DFT results

Crystal; Symmetry; System; experimental value; Functional; Remark; Work function [eV]
LaRhPdGa2; P4/nmm; (100) face, t_film = 4.3 Å; -; HSE06; -; 2.7
SrAu6Ge; R-3m; (11-20) face, t_film = 17.1 Å; -; HSE06; -; 4.7
Ta (elemental tantalum); P63/mmc; (0001) face, t_film = 13.7 Å; Ta (Im-3m): work function 4.19 eV (thermionic); MS0; -; 3.2
Hf2TaRu; P4/mmm; (110) face, t_film = 11.3 Å; -; MS1; -; 4.2
Hf2ZrNbS8; Pm; two-dimensional crystal, 2L; -; vdW-DF3-opt2; -; 5.7
TaCoNiAl; F-43m; (110) face, t_film = 4.2 Å; -; LDA; -; 4.8
AgInSn2; P4/mmm; (110) face, t_film = 11.7 Å; -; MS-B86bl; -; 4.0
TiNiSi2; P4/nmm; (101) face, t_film = 9.8 Å; -; PBEsol; -; 4.9
Pd7Cu4In; P-1; (001) face, t_film = 13.2 Å; -; PBEsol; -; 5.0
NiFe; -; (110)-oriented film, around 9 Å thick, {100} surface in the parent cubic setting, substitutional Ru on the outermost Fe sites; -; PBEsol; -; 5.0
Zr4NbZn5; P4/mmm; (110) face, t_film = 4.8 Å; -; optB88-vdW; -; 4.5
ScTa4Fe5; P4/mmm; (101) surface, 8.9 Å film; -; HISS; doubtful; 3.8